Computed values

Nb2W3S2Se8 (P3m1) was studied in HSE06 (remark: doubtful: it includes the strain energy of another functional's geometry), where its ΔHf equals -0.57 eV atom⁻¹.
tetragonal F1 Nd1 Te1 (P4/nmm) was studied in SevenNet-l3i5 (machine-learned potential), where its ΔHf equals -2.63 eV atom⁻¹.